Calculated properties

RPBE run on Si DB with 3 O back-bonds near a nitrided SiO2/Si0.75Ge0.25(110) interface (Si0.75Ge0.25 strained to Si), 6.1 Å into the amorphous SiO2 from interface 1, total charge 0, reaction: Si• + H2O → Si-OH + H (remark: one path at one site in one model; the bonds that change differ from those named; only one step of a longer route, starting from an intermediate; not checked against measurements) finished: E_TS − E(DB⁰) − E(H2O, gas) = 0.64 eV
r²SCAN+rVV10 run on Si DB backed by three C atoms near the interface of SiO2 with the polar faces of 4H-SiC, interface model 3, 0.6 Å into the 4H-SiC from interface 1, the Si face, (0001), of 4H-SiC against SiO2, total charge 0, reaction: Si• + H2O → Si-OH + H (remark: one path at one site in one model; the released atom ends up bonded, not free; the top is that of the reactants' approach, before the bond breaks; not checked against measurements) finished: E_TS − E(DB⁰) − E(H2O, gas) = -0.26 eV